First-principles data

According to DD-PBE0 on HSE06 geometries, a Zr atom occupying a Hf lattice site next to N in an interstitial position in baddeleyite-type hafnium dioxide (charge +2, spin 1/2, about C1 symmetry, nucleus: Zr with 7 O at 2.07 to 2.29 Å and 1 N at 2.40 Å, part of the defect, 2.4 Å from the atom with the most spin) has a quadrupole coupling eQVzz/h of ⁹¹Zr of -18.1 MHz and a net spin on the atom (in its Voronoi cell) of -0.008 electrons.
At the r2SCAN+rVV10 level, the band of the Si-O stretch of OH bonded to Si (mixed with the motion of the slab's own bonds; the higher in wavenumber of 2 such; 2 modes per cell) at the reacting site after the step O-Hf(C5H5)(OH)2* + H2O → O-Hf(OH)3* + CpH (earlier: HfCp(NMe2)3 binds at O-H and loses NMe2 as HNMe2, then H2O replaces the grafted group's NMe2 with OH, releasing HNMe2 (twice)) on α-cristobalite SiO2(101) with 4.9 single silanols per nm² (1.6 nm² cell) (remark: the product may have lower forms) shows a mean length of the stretching bonds of 1.619 Å, a Cartesian force constant between the bond's two atoms (along the bond) of 27.6 eV/Å² and a share of the named motion in the band of 71 %.
According to r2SCAN on HSE06 geometries, a Ni atom occupying an Al lattice site in corundum (aluminium oxide) (charge 0, spin 1/2, about C1 symmetry, nucleus: O with 3 Al at 1.83 to 1.93 Å and 1 Ni at 1.96 Å, 1.96 Å from the atom with the most spin) has a quadrupole coupling eQVzz/h of ¹⁷O of 2.83 MHz and a net spin on the atom (in its Voronoi cell) of 0.064 electrons.
According to r2SCAN with a full core hole, an O atom (neighbours Ga at 1.85 Å (which has 4 O), Zn at 1.94 Å (4 O), Zn at 2.09 Å (4 O), Zn at 2.14 Å (2 O); 2.93 Å from the defect) at an O vacancy (charge 0; the missing O was bonded to 1 Ga and 2 Zn; nearest metals Zn at 1.3 Å, Ga at 1.8 Å, Zn at 2.8 Å, Ga at 3.0 Å and Zn at 3.1 Å) in amorphous Ga-Zn mixed oxide with a molar Ga-to-Zn ratio of 2:1 (1 eV smearing, energy calibration from the experimental ZnO peak position) (remark: such values missed their lab check; a learned potential made the glass; includes a lasting rearrangement of the glass) has an onset of the O K-edge absorption (where the cross-section reaches 0.25 Mb) of 531.93 eV, a centroid of the O K-edge absorption (over 528 to 548 eV) of 538.28 eV, a peak energy of the O K-edge absorption (1st of 3 peaks) of 533.3 eV, a peak energy of the O K-edge absorption (2nd of 3 peaks) of 536.3 eV and a peak energy of the O K-edge absorption (3rd of 3 peaks) of 543.9 eV.
At the transition-state theory on PBEsol with r2SCAN+rVV10's prefactor level, a Pb monomer on Cu(110) (remark: the same calculation in r2SCAN+rVV10 missed its lab check on barriers) shows a rate per path of hopping in the second easiest direction (25 °C) of 7.6e-07 s⁻¹, a rate per path of hopping in the second easiest direction (100 °C) of 0.0036 s⁻¹, a rate per path of hopping in the second easiest direction (250 °C) of 56 s⁻¹ and a rate per path of hopping in the second easiest direction (400 °C) of 12000 s⁻¹.
At the harmonic transition-state theory on rev-vdW-DF2 level, acac ligand detachment from Mo(acac)3* to give Mo(acac)2* + acac* on Mo(110) with H preadsorbed at 9.1 × 10¹⁴ atoms/cm² (1.75 nm² cell, acac: acetylacetonate) (remark: this method missed its lab check on clean surfaces' barriers; may be too fast, as any rise to the separated fragments isn't counted) shows a log10 of the forward rate constant in s⁻¹ (200 °C) of 8.4, a log10 of the forward rate constant in s⁻¹ (300 °C) of 9.2, a log10 of the forward rate constant in s⁻¹ (400 °C) of 9.8 and a log10 of the reaction probability per collision from the gas (300 °C, if the layer doesn't block it) of 0.0.
At the HSE06 on r2SCAN geometries level, an In atom (bonded to 5 O; 3.19 Å from the defect) (the lower in coupling of 2 such) at interstitial H (charge +1; as a hydroxyl; nearest metals In at 2.5 Å, In at 2.6 Å, In at 2.7 Å, In at 2.8 Å and In at 3.2 Å) in amorphous In-Zn mixed oxide with a molar In-to-Zn ratio of 5:1 (remark: such values missed their lab check, which had only other elements; a learned potential made the glass) shows a quadrupole coupling C_Q of ¹¹⁵In of 199 MHz.
According to DFT (LDA), perovskite CaTiO3 with 1 Bi for Ca and 1 K for Ca in 8 formula units (lowest arrangement found, stress-free, space group Pm, pseudocubic axes a ≤ b ≤ c, single domain at 0 K and fixed strain) (remark: the same calculation in r2SCAN+rVV10 missed its lab check; the perovskite cell's tilts and polarity may come from its cation order; functionals give different space groups; seems to include a switch that may be irreversible; the cell is polar, so this may be a frozen ferroelectric's response; r2SCAN+rVV10 overestimates undoped CaTiO3's permittivity) has a permittivity between fields of ±1 MV/cm (along b) of 290, a polarization induced by 1 MV/cm (along b, in the stiffer sense) of 9.10 μC/cm², an energy density stored at 1 MV/cm (along b, in the stiffer sense) of 4.20 J/cm³, a polarization induced by 1 MV/cm (along b, in the softer sense) of 42.13 μC/cm² and an energy density stored at 1 MV/cm (along b, in the softer sense) of 4.82 J/cm³.